Simulation summary

## Nb$_2$GeAs$_3$ (P$\bar{4}$m2)
DFT-HSE06 results
B$_0$: 152 GPa

## scheelite SrWO$_4$, -1.5% uniaxial strain along [110]
DFT-PBEsol results
V/N: 14 Å³ per atom

## Hg$_2$SiSe$_4$ (I$\bar{4}$2m), on the lattice of Hg2SiS4
MACE-MPA-0 (machine-learned potential) results
stiffness matrix element C44: 17.25 GPa
polycrystalline Poisson's ratio ν (Hill average): 0.426
aggregate compressional wave velocity V$_P$: 3.029 km/s
v$_t$ (polycrystal): 1.090 km/s
θ$_D$ from the mean sound velocity: 125.4 K

## K$_2$UO$_4$ (I4/mmm), +1% biaxial strain in the (100) plane
DFT-r2SCAN results
remark: without LO-TO splitting
highest phonon wavenumber at q = 0 (without LO–TO splitting): 683 cm⁻¹